* LaMg3 (No. 194): HSE06 (remark: doubtful: it includes the strain energy of another functional's geometry) heat of formation -0.13 eV per atom [expt.: LaMg3 (Fm-3m): formation enthalpy = -53.6 kJ/mol]
* Sc2AuIn (P4/mmm), at 0.5 GPa: LDA D(E) averaged from about 0.2 eV below to about 0.2 eV above EF 0.773 states/eV per atom
* ZnGeO3 (Amm2): HSE06 average volume per atom 14.4 Å3/atom
* Y4ZrTiZn6 (No. 12): PBEsol heat of formation -0.25 eV per atom